First-principles data

formula	space group	system	method	calculated lowest direct bandgap [eV]	experimental value
CsKS	R-3m, #166	same cell size and shape as CsRbS	DSH	4.522	-
Sc4S3O3	C2, #5	-	GGA-PBEsol	2.439	-
RbKAuAs	P21/m, #11	(010) biaxial strain, ε = -1.5%	HSE	1.588	-
ScYO3	R-3, #148	-	PBEsol0	7.011	-
BVO4	I41/amd, #141	same cell size and shape as BTaO4	HSE	2.029	-
AuSiAs	R3m	-	OFR2	1.362	-
CdGa2Se4	P-42m, #111	-	HSE	1.963	CdGa2Se4 (I-4): smallest direct gap = 2.43 eV (direct, optical absorption)
ordered AuTlI1.5Br2.5	P1, #1	+3% (001) biaxial strain, out-of-plane dimension fixed	DFT-LDA	0.486	-